Calculations on the reaction Ir(cyclo[CH2CHCHCHCHCH])(EtCp)* → Ir(EtCp)* + cyclo[CH2CHCHCHCHCH]* on Ir(111) with RPBE//rev-vdW-DF2 yield an activation barrier from the adsorbed reactant of 0.55 eV.

With r2SCAN+rVV10//rev-vdW-DF2, we obtain for the fragmentation of CNH* into surface-bound NH and C on the silicon/titanium-terminated (131) plane of C54 TiSi2 (unit cell with a < b < c) (remark: the same calculation in rev-vdW-DF2 missed its lab check) an activation barrier from the adsorbed reactant of 1.31 eV.